* interstitial H in amorphous InGaZnO4 of low density (4.75 g/cm³), charge -1, with H bonded to Ga at 1.72 Å, Zn at 1.73 Å, and 2.73 Å from the nearest O: r²SCAN (remark: a learned potential made the glass; this method's wavenumbers just missed their lab check) largest harmonic wavenumber of the hydrogen vibrations 1506 1/cm, Bader charge of H -0.47 e